Calculated properties

Within transition-state theory on rev-vdW-DF2//r2SCAN+rVV10, the reaction C4H10O3P* + H2O → BuPO3H2 + OH* at a full inhibitor layer of butylphosphonic acid (bound by BuPO3H2 + OH* → PC4H10O3* + H2O; 3.4 per nm²) on OH-terminated amorphous SiO$_{2}$ (4.1 OH nm⁻²) (A = 1.45 nm², P = 10 Pa) (remark: r2SCAN+rVV10 missed its lab check on layers' densities and losses; one patch of a glass that a learned potential made; the saddle covers only part of the step; the slab has a lower form; the top comes before the co-reactant splits) is found to have an Arrhenius activation energy referenced to the adsorbed state at 250 °C of 1.44 eV, a base-10 logarithm of the unimolecular rate constant from the adsorbed state in s⁻¹ at 250 °C of -1.1, a log10(k$_{rev}$/s⁻¹) at 250 °C of 3.2 and a base-10 logarithm of the reactive sticking coefficient, 250 °C of -9.8.